First-principles data

ErSi on BP(110) was studied in r²SCAN, where its γ_int equals 0.0164 J m-2. NbSi2 on ZnS(110) was studied in r²SCAN, where its γ_int equals 1.08 J m-2.